Calculated properties

Compound & Space group & System & Theory & Remark & Result \\
\hline
W3Mo2S7Se3 & Cm, No. 8 & 2D slab, 1 layer & r2SCAN & doubtful & ionization energy 5.59 eV \\
Cs2ThI6 & P-3m1 & (0001) surface, 6.8 Å film & HSE06 & - & ionization energy 6.62 eV \\
Ti5Pd2NiSi8 & Pm, No. 6 & Ta atom occupying a Ti lattice site (Ta_Ti) (site 3 of 5), 20% Ta & r2SCAN & - & density of states within about 0.4 eV of the Fermi level 0.445 states/eV per atom \\
Ir8Co & I4/mmm, No. 139 & - & MACE-MPA-0 (machine-learned potential) & - & elastic constant C44 247.6 GPa; Poisson's ratio (Hill average) 0.270; longitudinal speed of sound in a polycrystal 5.721 km/s; transverse speed of sound in a polycrystal 3.213 km/s; elastic Debye temperature 440.6 K \\